Sn₅Nb₂O₆ in P1̄, without spin polarization by r2SCAN+rVV10 => V/N 19.1 Å³ per atom
K₉Sr₂Si₃O₁₂(NO₃) in R3 by r²SCAN => density 2.77 g/cm³, E_hull (compound itself excluded from the hull) 44 meV atom⁻¹, E_coh per atom 4.64 eV/atom
Zr₂Nb₂C₃ in C2/m by r²SCAN => shear modulus G 141 GPa, Young's modulus E 344 GPa
ScTiVN₃ in Imm2 by r²SCAN => compression modulus 249 GPa
Rb₂(NH₂)Cl in Pbcm by r2SCAN+rVV10 => formation enthalpy -1.05 eV/atom
BaCoGaN2 in R-3m by r²SCAN => magnetization M 0.16 μB per atom
CuGe₂O₅ in Pmma by r2SCAN+rVV10 => formation enthalpy -1.52 eV/atom
KNaBa₂S₃ in R3m by AFQMC on cohesion (with the RPA's size correction) => E_coh (AFQMC) 3.99 eV/atom, correlation share of E_coh 30 %